Formula	Theory	Remark	Result
I4/mmm Bi2O2Se(103) on Cmce Bi2TeO6(111)	r2SCAN+rVV10	-	ideal work of separation 0.894 J m-2; shortest interfacial contact distance 2.21 Å; potential step due to the interface dipole 0.0517 eV
Fm-3m ThO2(111) on P63/m Si3N4(0001)	r2SCAN+rVV10	-	ideal work of separation 2.77 J m-2; shortest interfacial contact distance 1.68 Å; potential step due to the interface dipole -2.05 eV
Fm-3m TiN(100) on P4/mmm FePd(001)	r2SCAN+rVV10	-	ideal work of separation 2.50 J m-2; shortest interfacial contact distance 1.96 Å; contact potential difference Φ(film) − Φ(substrate) -1.64 eV
P63/mmc TaS2(0001) on Fm-3m K2Te(111)	r2SCAN+rVV10	this method failed a lab check: work of separation	ideal work of separation 0.453 J m-2
Fm-3m Cu(111) on Fm-3m MgO(100)	r2SCAN+rVV10	this method failed a lab check: work of separation	ideal work of separation 0.781 J m-2
Fm-3m PbS(100) on Cmc21 Al4CO4(010)	r2SCAN+rVV10	-	ideal work of separation 0.534 J m-2; shortest interfacial contact distance 2.28 Å; potential step due to the interface dipole -0.519 eV
P-3m1 ZrTe2(0001) on Fm-3m HgF2(111)	r2SCAN+rVV10	this method failed a lab check: work of separation	ideal work of separation 0.582 J m-2
Im-3m K(100) on Pm-3m NbRh3(100)	r2SCAN+rVV10	-	ideal work of separation 1.30 J m-2; shortest interfacial contact distance 3.20 Å; contact potential difference Φ(film) − Φ(substrate) -2.46 eV
Fm-3m CaF2(110) on P63/m LaBr3(11-20), lattice match 2	r2SCAN+rVV10	-	ideal work of separation 0.171 J m-2; shortest interfacial contact distance 2.99 Å; potential step due to the interface dipole 0.0765 eV
Fm-3m NaCl(110) on F-43m SiGe(110), fit 2	r2SCAN+rVV10	-	ideal work of separation 0.412 J m-2; shortest interfacial contact distance 2.25 Å; potential step due to the interface dipole -1.40 eV
P21/m MoTe2(001) on P63mc AlN(11-20), lattice match 3	r2SCAN+rVV10	this method failed a lab check: work of separation	ideal work of separation 0.356 J m-2
F-43m ZnSe(100) on P63/mmc WSe2(0001), lattice match 2	r2SCAN+rVV10	-	ideal work of separation 0.318 J m-2; shortest interfacial contact distance 2.91 Å; potential step due to the interface dipole 0.503 eV
R-3m NiBr2(0001) on P63/mmc GaSe(0001)	r2SCAN+rVV10	-	ideal work of separation 0.244 J m-2; shortest interfacial contact distance 3.92 Å; potential step due to the interface dipole -0.0320 eV
Pnma NiSi(111) on R-3c InF3(10-14)	r2SCAN+rVV10	this method failed a lab check: work of separation	ideal work of separation 1.62 J m-2
Fm-3m NaI(110) on P3121 Se(10-10)	r2SCAN+rVV10	-	ideal work of separation 0.193 J m-2; shortest interfacial contact distance 3.07 Å; potential step due to the interface dipole 0.0663 eV
Cmcm YGe(010) on R3m BaTiO3(11-20)	r2SCAN+rVV10	this method failed a lab check: work of separation	ideal work of separation 1.47 J m-2
Fm-3m Cs2ZrCl6(111) on P63/mmc Na3P(0001)	r2SCAN+rVV10	-	ideal work of separation 0.283 J m-2; shortest interfacial contact distance 2.75 Å; potential step due to the interface dipole 0.569 eV
Fm-3m Pt(110) on P41212 Ti5Si4(001), lattice match 3	r2SCAN+rVV10	-	ideal work of separation 5.66 J m-2; shortest interfacial contact distance 2.28 Å; contact potential difference Φ(film) − Φ(substrate) 1.01 eV
Rh(001) coating on Ca-terminated CaSnO3(010)	r2SCAN+rVV10	this method failed a lab check: a work of adhesion's change between two substrates	ideal work of separation 1.29 J m-2; work of adhesion (lesser of the work of separation and twice the metal surface energy) 1.29 J m-2; wetting angle 126 °
P42/nmc ZrO2(100) on Pnma SnSe(100)	r2SCAN+rVV10	-	ideal work of separation 0.697 J m-2; shortest interfacial contact distance 2.17 Å; potential step due to the interface dipole -0.532 eV
Fd-3m C(100) on R-3m CdCN2(01-12)	r2SCAN+rVV10	-	ideal work of separation 2.26 J m-2; shortest interfacial contact distance 1.28 Å; potential step due to the interface dipole 0.270 eV
R-3m CdCl2(0001) on F-43m GaAs(111)B	r2SCAN+rVV10	-	ideal work of separation 0.213 J m-2; shortest interfacial contact distance 2.60 Å; potential step due to the interface dipole -0.495 eV
P63/mmc TiSe(10-10) on P4/mmm NbIr(101)	r2SCAN+rVV10	-	ideal work of separation 2.29 J m-2; shortest interfacial contact distance 2.44 Å; contact potential difference Φ(film) − Φ(substrate) -0.403 eV
F-43m ZnS(100) on C2221 Y3TaO7(010), lattice match 2	r2SCAN+rVV10	-	ideal work of separation 1.14 J m-2; shortest interfacial contact distance 2.06 Å; potential step due to the interface dipole 1.79 eV